Simulation summary

Q: What does PBE against the same structure give for KAuO₂ in Immm, #71 (compare: structure)?
A: The E_PBE − E_PBE(lower structure in the trial's report) is -25 meV atom⁻¹.

Task: estimate the PBE against the same structure result for cubic NaNbO₃ (compare: structure).
Answer: E_PBE − E_PBE(lower structure in the trial's report) 26 meV atom⁻¹

Q: What does PBE against the same structure give for cubic Ca₂Si (compare: structure)?
A: The E_PBE − E_PBE(lower structure in the trial's report) is 14 meV atom⁻¹.